hydroxylated monoclinic HfO2(-111), with 2.3 terminal OH and 2.3 bridging OH per nm², Ga atom (in C4H10Ga; bonded to 2 C, and to 2 O of the surface) of the adsorbed product of the step O-H* + GaEt3 → O-GaEt2* + C2H6, coverage 0.76 per nm² by PBEsol ΔSCF on r2SCAN+rVV10 geometries (remark: its lab check passed, but had no case like this; its calibration, in a metal, may not carry over; the product may have lower forms) -> core-level Ga 2p3/2 binding energy (from the vacuum level of the adsorbate-free surface, calibrated to one measured line) 1121.63 eV